## TiSi2(s) growth from the gas-phase reactants TiF4 + 3 Si2H6 with SiF4, 3 H2 and 3 SiH4 as gaseous by-products
ωB97M-V with measured sublimation enthalpies and rev-vdW-DF2's formation energy of the solid results
remark: this method missed its lab check
ΔH(298 K) of reaction: -3.07 eV

## the reaction Sc(N(CH3)2)3(g) + 3 [Al(CH3)2Cl]2(g) + 3 H2(g) → Al3Sc(s) + 3 Al(CH3)Cl2(g) + 3 HCN(g) + 12 CH4(g)
CCSD(T) with measured sublimation enthalpies and rev-vdW-DF2's formation energy of the solid results
ΔH(298 K) of reaction: 0.77 eV

## reaction MoO2Br2(g) + 3/2 Si2Cl6(g) + 13/2 H2(g) → MoSi2(s) + SiBr2(g) + 9 HCl(g) + 2 H2O(g)
CCSD(T) with measured sublimation enthalpies and rev-vdW-DF2's formation energy of the solid results
ΔH(298 K) of reaction: 4.40 eV

## the reaction Pt(CH3)2(cod)(g) + 11 H2(g) → Pt(s) + 10 CH4(g), cod: 1,5-cyclooctadiene
ωB97M-V with measured sublimation enthalpies results
remark: this method missed its lab check
ΔH(298 K) of reaction: -9.84 eV

## reaction Ni(tmeda)Cl2(g) + 3 Al(CH3)3(g) → NiAl(s) + 2 Al(CH3)2Cl(g) + tmeda(g) + 5 CH3(g), tmeda: tetramethylethylenediamine
CCSD(T) with measured sublimation enthalpies and rev-vdW-DF2's formation energy of the solid results
ΔH(298 K) of reaction: 6.19 eV

## the reaction IrH(PF3)4(g) + 4 N2O(g) → Ir(s) + 4 POF3(g) + 1/2 H2(g) + 4 N2(g)
ωB97M(2) with measured sublimation enthalpies results
remark: the same calculation in ωB97M-V missed its lab check
ΔH(298 K) of reaction: -12.29 eV

## the reaction Cu(P(CH3)3)Cp(g) + 5/18 Al(C2H5)3(g) → Cu(s) + 5/18 Al(C2H5)2Cp(g) + 5/6 CpH(g) + P(CH3)3(g)
CCSD(T) with measured sublimation enthalpies results
ΔH(298 K) of reaction: 0.39 eV

## reaction CoCp(CO)2(g) + 5/2 HCHO(g) → Co(s) + 5/2 C2H2(g) + 9/2 CO(g) + 5/2 H2(g)
ωB97M-V with measured sublimation enthalpies results
remark: this method missed its lab check
ΔH(298 K) of reaction: 4.69 eV

## the reaction Ti(CH3)Cl3(g) + 7/2 [AlH(CH3)2]2(g) → TiAl(s) + 3 Al(CH3)3(g) + 3 Al(CH3)2Cl(g) + 7/2 H2(g)
ωB97M(2) with measured sublimation enthalpies and rev-vdW-DF2's formation energy of the solid results
remark: the same calculation in ωB97M-V missed its lab check
ΔH(298 K) of reaction: 0.73 eV

## the reaction Ru(CH2CHCHCH2)(CO)3(g) + 0.6136 chd(g) → Ru(s) + 21/22 C6H6(g) + 19/22 CH2CHCHCH2(g) + 3/2 CO2(g), chd: 1,3-cyclohexadiene
ωB97M-V with measured sublimation enthalpies results
remark: this method missed its lab check
ΔH(298 K) of reaction: -1.42 eV

## reaction 2 Ta(CH3)3Cl2(g) + 13/4 [AlH(CH3)2]2(g) → Ta2Al(s) + 3/2 Al(CH3)3(g) + 4 Al(CH3)2Cl(g) + 13/2 CH4(g)
CCSD(T) with measured sublimation enthalpies and rev-vdW-DF2's formation energy of the solid results
ΔH(298 K) of reaction: -5.80 eV

## reaction NiCp(NO)(g) + 2 SiH4(g) → NiSi2(s) + 1/2 CpH(g) + 5/4 C2H4(g) + NH3(g) + H2O(g)
ωB97M(2) with measured sublimation enthalpies and rev-vdW-DF2's formation energy of the solid results
remark: the same calculation in ωB97M-V missed its lab check
ΔH(298 K) of reaction: -4.10 eV